Calculated properties

## Zn2(BO3)(OH) (P2_1), (10-1)-oriented surface, outermost layer OH, subsurface Zn, from the bulk band edges
r2SCAN results
E_vac − E_VBM: 5.65 eV

## K4HgAs2(0001) slab (R-3m), outermost layer K, subsurface As, from the bulk band edges
HSE06 results
E_vac − E_VBM: 2.78 eV